Crystal & Space group & Case & Theory & Result \\
\hline
In4Ga3As7 & R3m & -3% biaxial strain in the (0001) plane, other dimensions held & r²SCAN & E$_{strained}$ − E$_{unstrained}$ 23.55 meV per atom; mean biaxial stress (tension positive) -5.173 GPa \\
Cd$_{2}$STe & R3m & +3% uniaxial strain parallel to [1$\bar{1}$00] & GGA-PBEsol & E$_{strained}$ − E$_{unstrained}$ 3.301 meV per atom; longitudinal stress in uniaxial tension (+) or compression (−) 1.334 GPa \\
Ti$_{2}$TaMo$_{3}$ & Cmmm & (001)-plane biaxial strain: +2%, cell clamped out of plane & PET-OMAD-S (machine-learned potential) & E$_{strained}$ − E$_{unstrained}$ 14.48 meV per atom; mean biaxial stress (tension positive) 7.136 GPa \\
BiSb$_{5}$Se$_{9}$ & - & nanosheet, +2.4% in-plane uniaxial strain perpendicular to the shortest lattice vector, other dimensions fixed & PET-OMAD-S (machine-learned potential) & E$_{strained}$ − E$_{unstrained}$ 2.418 meV per atom; 2D uniaxial stress σ (positive in tension) 1.132 N/m \\
InAlO3 & R3c & -2% biaxial strain in the (0001) plane & DFT-LDA & E$_{strained}$ − E$_{unstrained}$ 12.47 meV per atom; mean biaxial stress (tension positive) -10.34 GPa \\
rutile titanium(IV) oxide & P4$_{2}$/mnm & +3% (100) biaxial strain & DFT-LDA & E$_{strained}$ − E$_{unstrained}$ 18.14 meV per atom; mean biaxial stress (tension positive) 9.913 GPa \\
Zr2HfTaGe4 & Pmmm & +1% biaxial strain in the (010) plane & PET-OMAD-S (machine-learned potential) & E$_{strained}$ − E$_{unstrained}$ 3.531 meV per atom; mean biaxial stress (tension positive) 3.065 GPa \\
CuZr & Cm & +1.5% (010) biaxial strain & PET-OMAD-S (machine-learned potential) & E$_{strained}$ − E$_{unstrained}$ 3.022 meV per atom; mean biaxial stress (tension positive) 1.865 GPa \\
La$_{3}$ReO$_{8}$ & Cmcm & sheared by +1.12% between the [010] and [100] axes & GGA-PBEsol & E$_{strained}$ − E$_{unstrained}$ 0.381 meV per atom; stress in shear 0.834 GPa \\
Cu$_{2}$GaInSe$_{4}$ & I$\bar{4}$ & -1.2% (001) biaxial strain & PET-OMat-S (machine-learned potential) & E$_{strained}$ − E$_{unstrained}$ 1.402 meV per atom; mean biaxial stress (tension positive) -0.783 GPa \\
PbSnTe$_{2}$ & Pmma & +0.5% (001) biaxial strain & PET-OMat-S (machine-learned potential) & E$_{strained}$ − E$_{unstrained}$ 0.270 meV per atom; mean biaxial stress (tension positive) 0.254 GPa \\
copper indium selenide & P3m1 & +2% (0001) biaxial strain & vdW-DF-cx & E$_{strained}$ − E$_{unstrained}$ 6.403 meV per atom; mean biaxial stress (tension positive) 2.011 GPa \\